Computed values

Calculations on the reaction IrH(PF3)4(g) + 1/2 Si2Cl6(g) + H2(g) → IrSi(s) + 4 PF3(g) + 3 HCl(g) with RPBE//rev-vdW-DF2 (remark: this method missed its lab check, putting depositions too far uphill) yield a reaction energy (electronic) of 2.40 eV, a ΔG at 200 °C with each gas at 1 bar of -1.23 eV, a ΔG at 300 °C with each gas at 1 bar of -1.92 eV and a ΔG at 400 °C with each gas at 1 bar of -2.60 eV.
Calculations on the gas-phase dissociation TeH(OEt)⁺ → TeH + OEt⁺ (rearranged) with ωB97M-V//ωB97X-D3(BJ) (remark: not checked against measurements) yield a ΔE of dissociation at 0 K of -0.01 eV.
Calculations on the reaction Si-H* + PH2(tBu) → Si-PH(tBu)* + H2 (PH2(tBu) = (tert-butyl)phosphine) on H-passivated Si(100)-2×1 with each dimer atom bonded to one H (1.18 nm² of surface per supercell) with rev-vdW-DF2//r²SCAN+rVV10 (remark: r2SCAN+rVV10 missed its lab check on barriers) yield an activation energy Ea referenced to the adsorbed state of 1.80 eV and an ETS relative to the separated reactants of 1.47 eV.
With transition-state theory on PBE0-D3(BJ), we obtain for the gas-phase reaction Ti(MeCp)(OtBu)3 → Ti(MeCp)(OH)(OtBu)2 + Me2C=CH2 (remark: not checked against measurements) a decadic logarithm of k∞ in s⁻¹ at a temperature of 200 °C of -11.7, a decadic logarithm of k∞ in s⁻¹ at a temperature of 300 °C of -7.2 and a decadic logarithm of k∞ in s⁻¹ at a temperature of 400 °C of -4.1.